Calculated properties

Calculations on the band of the antisymmetric N-H stretch of NH2 bonded to Si (one mode per cell) at the reacting site after the step Mo(CO)6 → Mo(CO)5* + CO on β-Si3N4(0001) with NH2 and NH coverages of 6.0 and 6.0 nm⁻² (1.5 nm² per periodic cell) with r2SCAN+rVV10 (remark: such values missed their lab check in r2SCAN+rVV10; the product may have lower forms) yield a harmonic wavenumber of 3576 cm-1, an anharmonic wavenumber (Morse estimate) of 3419 cm-1 and a harmonic wavenumber with D in place of H of 2633 cm-1.
With r2SCAN+rVV10, we obtain for the band of the symmetric Si-Cl stretch of Cl bonded to Si (mixed with the skeletal bend at Si bonded to C, two Cl and O; one mode per cell) at the reacting site after the step O-H* + Si(nPr)Cl3 → O-Si(nPr)Cl2* + HCl on OH-terminated amorphous SiO2 (4.1 OH nm⁻²) (1.5 nm² per periodic cell) (remark: such values missed their lab check in r2SCAN+rVV10; one small patch, and a learned potential made the glass; the product may have lower forms; less sure, as it couples to atoms that were held) a harmonic wavenumber of 504 cm-1 and a harmonic wavenumber with D in place of H of 484 cm-1.
Calculations on gaseous TiFCl⁺ (doublet, cation of: chlorofluorotitanium) with ωB97X-D3(BJ) yield a harmonic wavenumber (mode 1 of 3 in ascending order) of 117 cm-1, a harmonic wavenumber (mode 2 of 3 in ascending order) of 530 cm-1 and a harmonic wavenumber (mode 3 of 3 in ascending order) of 833 cm-1.
Calculations on a gain peak (mostly the rock of CH3 bonded to N; the higher in wavenumber of 2 such) in the infrared difference spectrum (after less before, reacting groups only, field normal to the surface, 20 cm-1 line width) of the step Si-H* + Hf(NEtMe)4 → Si-NEtMe* + HfH(NEtMe)3 on Si(100)-(2×1), with one H on each dimer atom (1.2 nm² cell) with r2SCAN+rVV10 (remark: the product may have lower forms) yield a harmonic wavenumber of 1240 cm-1.